DFT results

## ordered Hg0.5Zn0.5O in No. 122
r2SCAN meta-GGA results
a-axis lattice constant: 5.016 angstrom
lattice parameter c: 9.215 angstrom

## CdZn5S6 in R3, Te substituting for S (site 4 of 4), 1 in 12
r2SCAN meta-GGA results
a-axis lattice constant: 6.762 angstrom
lattice parameter c: 19.23 angstrom
mean distance between the dopant and its 4 nearest neighbours: 2.592 angstrom
relative change in volume per atom: 3.350 %

## HfWSi in Pnma, Ni substituting for Si, 1 in 8
r2SCAN meta-GGA results
a-axis lattice constant: 6.891 angstrom
b: 3.496 angstrom
lattice parameter c: 8.181 angstrom
mean distance between the dopant and its 9 nearest neighbours: 2.659 angstrom
relative change in volume per atom: -0.091 %

## LiFeSiO4 in No. 7, Zn_Li, 1 in every 4 substituted
r2SCAN meta-GGA results
a-axis lattice constant: 5.004 angstrom
b: 5.514 angstrom
lattice parameter c: 7.826 angstrom
mean distance between the dopant and its 4 nearest neighbours: 1.955 angstrom
relative change in volume per atom: 1.315 %

## Ti2VAu in Ama2
r2SCAN meta-GGA results
a-axis lattice constant: 5.008 angstrom
b: 7.075 angstrom
lattice parameter c: 7.046 angstrom
ρ_calc: 9.143 g/cm3
mean nearest-neighbour (NN) spacing: 2.561 angstrom
average distance between Au and its 12 nearest neighbours: 2.794 angstrom

## Bi4Ge3O12 in I-43d, Si substituting for Bi, 1 in 8
HSE06 hybrid DFT results
a-axis lattice constant: 10.61 angstrom
mean distance between the dopant and its 3 nearest neighbours: 1.654 angstrom
relative change in volume per atom: 0.344 %

## ordered PbS0.6Se0.4 in No. 12
HSE06 hybrid DFT results
a-axis lattice constant: 14.18 angstrom
b: 4.275 angstrom
lattice parameter c: 10.49 angstrom
ρ_calc: 7.740 g/cm3
mean nearest-neighbour (NN) spacing: 2.992 angstrom
lattice angle β of the conventional cell: 119.5 °

## zinc-blende ZnS, Co_Zn, Co doping level: 25%
HSE06 hybrid DFT results
a-axis lattice constant: 5.415 angstrom
mean distance between the dopant and its 4 nearest neighbours: 2.333 angstrom
relative change in volume per atom: -0.565 %